First-principles data

Crystal  Space group  Case  Functional  Remark  Result
PbO2  Pnnm  at 4.5 GPa  DFT (PBEsol)  -  wavenumber of the lowest-lying optical phonon at the Brillouin zone centre (negative if imaginary) 86.95 cm-1
TaNiSi (tantalum nickel silicide)  F-43m  -  MACE-MPA-0 (machine-learned potential)  -  wavenumber of the lowest-lying optical phonon at the Brillouin zone centre (negative if imaginary) 189.8 cm-1
Na3MnH6 (sodium manganese hydride)  R-3  -2.4% biaxial strain in the (11-20) plane  r2SCAN meta-GGA  -  wavenumber of the lowest-lying optical phonon at the Brillouin zone centre (negative if imaginary) 103.9 cm-1
D022 Ni3Ta  I4/mmm  -  PET-OMat-S (machine-learned potential)  -  wavenumber of the lowest-lying optical phonon at the Brillouin zone centre (negative if imaginary) 157.8 cm-1
Al2SnTe (aluminum tin telluride)  I-42d  -  DFT-LDA  -  wavenumber of the lowest-lying optical phonon at the Brillouin zone centre (negative if imaginary) 59.20 cm-1
CaCdCl2H2O2  P3m1  -  r2SCAN+D4  -  wavenumber of the lowest-lying optical phonon at the Brillouin zone centre (negative if imaginary) 53.89 cm-1; mean high-frequency relative permittivity 3.090; long-wavelength index of refraction (isotropic average) 1.758; optical birefringence (extraordinary minus ordinary) -0.041
Ge3Si6Sn  I-4m2  -2% uniaxial strain along [110]  r2SCAN meta-GGA  -  wavenumber of the lowest-lying optical phonon at the Brillouin zone centre (negative if imaginary) 69.00 cm-1
full-Heusler Co2GaMn  -  -0.8% uniaxial strain along [110]  MACE-MPA-0 (machine-learned potential)  -  wavenumber of the lowest-lying optical phonon at the Brillouin zone centre (negative if imaginary) 205.6 cm-1
BrCaHO  P6_3mc  -  DFT (PBEsol)  -  wavenumber of the lowest-lying optical phonon at the Brillouin zone centre (negative if imaginary) 48.63 cm-1
KLiSSe4  I-4  -  DFT (PBEsol)  -  wavenumber of the lowest-lying optical phonon at the Brillouin zone centre (negative if imaginary) -50.92 cm-1
BaMnGe (barium manganese germanide)  P4/nmm  -2% biaxial strain in the (100) plane  DFT (PBEsol)  doubtful: this method may have relaxed the cell to another structure than the given one  wavenumber of the lowest-lying optical phonon at the Brillouin zone centre (negative if imaginary) 61.33 cm-1
ZnHfSb (zinc hafnium antimonide)  P4/nmm  -  PET-OMat-S (machine-learned potential)  -  wavenumber of the lowest-lying optical phonon at the Brillouin zone centre (negative if imaginary) 73.94 cm-1
Ca4HIN2  R-3m  -  DFT-LDA  -  wavenumber of the lowest-lying optical phonon at the Brillouin zone centre (negative if imaginary) 67.12 cm-1
Sr-Y-Cd compound SrYCd4  I-4m2  on the lattice of SrYGa4  r2SCAN meta-GGA  -  wavenumber of the lowest-lying optical phonon at the Brillouin zone centre (negative if imaginary) -50.99 cm-1
InAlPSb  R3m  -2.4% biaxial strain in the (0001) plane  r2SCAN meta-GGA  -  wavenumber of the lowest-lying optical phonon at the Brillouin zone centre (negative if imaginary) 54.50 cm-1; isotropic average of the lattice thermal conductivity tensor at 300 K 13.87 W/m-K; in-plane (⊥ c) lattice thermal conductivity at 300 K 15.91 W/m-K; lattice thermal conductivity parallel to c (300 K) 9.772 W/m-K; isotopically pure lattice thermal conductivity κ_pure at 300 K, averaged over x, y and z 13.91 W/m-K
ClN2Sr2  C2/c  -  r2SCAN meta-GGA  -  wavenumber of the lowest-lying optical phonon at the Brillouin zone centre (negative if imaginary) 82.67 cm-1
Cu5Si (pentacopper silicide)  P-62m  -  HSE06 hybrid DFT  -  wavenumber of the lowest-lying optical phonon at the Brillouin zone centre (negative if imaginary) 108.5 cm-1
LuO6SbSr2  C2/m  on the lattice of Sr2LuBiO6  DFT (PBEsol)  -  wavenumber of the lowest-lying optical phonon at the Brillouin zone centre (negative if imaginary) 54.63 cm-1; mean high-frequency relative permittivity 4.179; long-wavelength index of refraction (isotropic average) 2.044
OPScZn  P4/nmm  -  DFT (PBEsol)  -  wavenumber of the lowest-lying optical phonon at the Brillouin zone centre (negative if imaginary) 34.86 cm-1
Hf2Pb  Cmcm  on the lattice of Ti2Pb  MACE-MPA-0 (machine-learned potential)  -  wavenumber of the lowest-lying optical phonon at the Brillouin zone centre (negative if imaginary) 64.28 cm-1
TiMnRhGe  F-43m  -1.6% biaxial strain in the (001) plane  DFT (PBEsol)  -  wavenumber of the lowest-lying optical phonon at the Brillouin zone centre (negative if imaginary) 216.9 cm-1
CdSe2TeZn2  P3m1  -  PET-OMat-S+D3(BJ) (machine-learned potential)  -  wavenumber of the lowest-lying optical phonon at the Brillouin zone centre (negative if imaginary) 27.25 cm-1
Mg-Sr-Pd-Ag compound MgSrPdAg  R3m  -  SevenNet-0 (machine-learned potential)  -  wavenumber of the lowest-lying optical phonon at the Brillouin zone centre (negative if imaginary) 73.49 cm-1
CGe8Si3  P3m1  -  HSE06 hybrid DFT  -  wavenumber of the lowest-lying optical phonon at the Brillouin zone centre (negative if imaginary) 43.81 cm-1